Computed values

DFT (PBEsol) run on Pd solute atom at the Σ9 (114) symmetric tilt grain boundary about the [1-10] axis in body-centred cubic Mo, one solute per 0.84 nm² of boundary area (remark: only its sign in r2SCAN was checked against measurements) finished: Rice-Wang change in the work of separation per solute atom (negative if embrittling) (solute at its most stable site on either fracture surface) = -0.80 eV